Computed values

When a Ti atom (bonded to 1 C at 2.09 Å and 5 N at 2.10 to 2.17 Å; bonded to the added C; 2.3 Å into the electrode from the electrode's outer plane that the polarization points towards) at C on N's site (1.1 Å into the electrode from the electrode's outer plane that the polarization points towards) in a stack of orthorhombic Hf<sub>0.5</sub>Zr<sub>0.5</sub>O<sub>2</sub> thin film between (111)-oriented TiN electrodes, with 5.6 additional oxygen atoms per square nanometer is calculated with DFT-r2SCAN (remark: one small model of the interface; the oxide has a head-to-head domain wall), the ground-state Bader charge of Ti is 1.80 e.
We ran r²SCAN+rVV10 on Zr(NEtMe)4 adsorbed on bare Al(111) (adsorbed as the whole molecule, 0.69 per square nanometre) and found that its substrate deformation energy E<sub>def</sub>,sub is 0.59 eV, its adsorbate deformation energy is 2.88 eV, its interaction energy of the deformed adsorbate and surface is -5.16 eV and its adsorption energy contribution from nonlocal vdW correlation is -0.96 eV.
We ran r²SCAN+rVV10 on the band of the Mo-Cl stretch of Cl bonded to Mo (one mode per cell) at the reacting site after the step MoO2Cl2 → MoO2Cl* + Cl* on (-111)-oriented monoclinic ZrO<sub>2</sub> with a bare surface (cell covering 1.3 square nanometres) (remark: such values missed their lab check in r2SCAN+rVV10; the product may have lower forms) and found that its harmonic vibrational wavenumber ν̃ is 411 1/cm.
When the aqueous-phase reaction In(OH)<sub>2</sub>(H<sub>2</sub>O)-NHIn(OH)<sub>2</sub>(H<sub>2</sub>O) + H<sub>2</sub>O<sub>2</sub> breaking the In-N bond but not the O-O bond of H<sub>2</sub>O<sub>2</sub> (cluster model of InN) (plus 3 explicit H2O, etchant conc. 1 M, route beginning with attachment of the incoming group to the metal) is calculated with ωB97M-V/SMD//B3LYP-D4 (remark: this method missed its lab check; the change with temperature is unreliable; the metal has fewer neighbors than in many solids, so may react far more easily than its film; the metal may hold too few waters; ωB97M-V's barriers on metals are below measured ones; forms with a further bridge, which can be much lower, were left out), the free energy of activation ΔG<sub>act</sub> (80 °C, max. rise from reactants or any prior minimum) is 60.4 kJ mol⁻¹ and the log10 of the per-bond transition state theory rate in s⁻¹ at 80 °C in 1 M etchant is 3.9.
When a near-interface Si dangling bond with two O and one Si back-bonds at SiO<sub>2</sub> on Si(111) (1.4 Å into the amorphous SiO2 from interface 1, total charge 0, reaction: Si-H + H′2 → Si-H′ + HH′) is calculated with HISS + transition-state theory with a kT/h prefactor (remark: one path at one site in one model; the same calculation in HSE06 missed its lab check), the log₁₀ of the forward reaction rate (s⁻¹) including zero-point energy at 125 °C is -14.9, the log₁₀ of the forward reaction rate (s⁻¹) including zero-point energy at 400 °C is -3.3, the base-10 logarithm of the reverse rate constant (s⁻¹) including zero-point energy at 125 °C is -15.0 and the base-10 logarithm of the reverse rate constant (s⁻¹) including zero-point energy at 400 °C is -3.3.
When EtSH adsorbed on α-cristobalite SiO2(101) with 4.9 NH2 per nm² (coverage 0.61 per nm², intact) is calculated with r²SCAN+rVV10 (remark: not checked against measurements; the surface is metastable, as it has a lower form), the binding energy to the surface (negative if bound) is -0.55 eV.
We ran rev-vdW-DF2 on r²SCAN+rVV10 geometries on one Ne atom in MgAl<sub>2</sub>O<sub>4</sub> (amorphous) (at one cell's bottleneck, in a ring of 5 Al, 1 Mg and 6 O atoms, centred 1.8 Å from the nearest atom of the undisturbed glass, closest contact Ne to Mg 2.08 Å) (remark: not checked against measurements; a learned potential made the glass) and found that its permeation energy barrier ΔE<sub>perm</sub> (top of the easiest pathway through the glass, with the free gas as zero) is 2.33 eV and its energy barrier for diffusion along the easiest path through the glass (highest point minus lowest-energy site) is 2.21 eV.
When F-43m AlAs containing 6.8×10²⁰ cm⁻³ of Be_Al defects (3.12% of Al sites) (non-SOC calculation, ordered array of neutral impurities, host at its undoped r2SCAN lattice constants) is calculated with DFT-r2SCAN (remark: the same calculation in HSE06 missed its lab check), the calculated energy gap change of the dopant-free host with an equal number of holes in a homogeneous neutralizing background is 0.025 eV, the optical effective mass m*<sub>opt</sub> of the dopant-free host with as many holes and a uniform neutralizing background is 0.554 m0 and the unscreened plasma energy of the undoped host at the same hole concentration with a jellium background is 1.30 eV.
When C<sub>2</sub>H<sub>4</sub> loss from the weakly bound gas-phase complex Ru(C<sub>2</sub>H<sub>4</sub>)(CO)<sub>4</sub>⁻ to give Ru(CO)<sub>4</sub>⁻ is calculated with ωB97M-V//ωB97X-D3(BJ) (remark: not checked against measurements), the reaction energy for dissociation at 0 K is 0.10 eV.
When GeH<sub>4</sub> on anatase TiO<sub>2</sub>(101) after fluorination to 5.2 terminal and 5.2 bridging F per nm² (adsorbed as the whole molecule, 0.86 per square nanometre) is calculated with RPBE-D3//r²SCAN+rVV10 (remark: not checked against measurements), the binding energy to the surface (negative if bound) is -0.21 eV.
We ran HSE06 ΔSCF on r²SCAN+rVV10 geometries on an F atom (bonded to 2 Hf of the surface) of reacted F2 (split into 2 × F (on Hf)) on F-terminated monoclinic HfO<sub>2</sub>(001) (7.6 bridging F/nm²) (surface coverage 0.95 nm⁻²) (remark: not checked against measurements; one of several forms of this termination; the surface is metastable, as it has a lower form; other products may be lower) and found that its BE(F 1s) − BE(F 1s, F bonded to F in F<sub>2</sub> gas) is -5.61 eV.
When the transition state for diffusion of F into the Al-terminated θ-CuAl2(001) surface (5.5 fluorine atoms per square nanometre adsorbed (4 per cell), the most weakly bound one between its most stable site up to 2.15 Å deep and its most stable site 2.15 to 5 Å deep, the others staying on the surface) is calculated with rev-vdW-DF2, the perpendicular height of fluorine measured from the outermost atoms of the clean surface is -0.33 Å, the shortest F–Al distance is 1.90 Å, the distance d_F–F to the nearest neighbouring F of the overlayer is 2.69 Å and the Bader charge on F is -1.08 e.
We ran harmonic transition-state theory on RPBE//rev-vdW-DF2 on the reaction Co(Me-amd)2* → Co(CH3NC(CH2)NCH3)(Me-amd)* + H* on Si-terminated CoSi2(111) precovered with 5.4 CH3 per nm² (1.49 nm² cell, Me-amd: N,N'-dimethylacetamidinate) (remark: the surface itself rearranges; an adsorbed state may be short-lived; may be too fast, as any rise to the separated fragments isn't counted; the reactant is unbound in this method, so this means little) and found that its log10 of the forward rate constant in s⁻¹ at 200 °C is -3.1, its log10 of the forward rate constant in s⁻¹ at 300 °C is -0.4 and its log10 of the forward rate constant in s⁻¹ at 400 °C is 1.5.
When N on O's site near the interface of amorphous Al2O3 on bixbyite In2O3(001) (2.5 Å into the bixbyite In2O3 from interface 1) is calculated with HISS (remark: one site in one model; a metastable level in HSE06; includes a wider rearrangement of the stack; the same calculation in HSE06 missed its lab check), the ε(+3/+2) − E<sub>VBM</sub> of bixbyite In<sub>2</sub>O<sub>3</sub> is 2.78 eV and the ε(+2/+1) − E<sub>VBM</sub> of bixbyite In<sub>2</sub>O<sub>3</sub> is 2.36 eV.
When Os on a lattice site in diamond (C) (charge -1, spin 1/2, about C3v symmetry, nucleus: C with 3 C at 1.50 Å and 1 Os at 1.82 Å, 1.82 Å from the atom with the most spin) is calculated with DFT-HSE06, the principal ¹³C hyperfine coupling constant of smallest magnitude is 48.2 MHz, the ¹³C hyperfine principal value A<sub>2</sub> (intermediate in magnitude) is 48.2 MHz, the largest-magnitude principal value of the ¹³C hyperfine tensor is 114 MHz and the core spin-polarisation contribution to the ¹³C Fermi contact term is -23.5 MHz.
When a Sr substitutional on Ca in fluorite CaF<sub>2</sub> (chemical potentials referenced to the elemental phases) is calculated with r²SCAN with HSE06 band edges (remark: not checked against measurements), the defect formation enthalpy with the Fermi energy at midgap is 0.21 eV and the q minimizing the formation energy E<sub>f</sub>(q) at E<sub>F</sub> = E<sub>g</sub>/2 above the VBM is 0.00 e.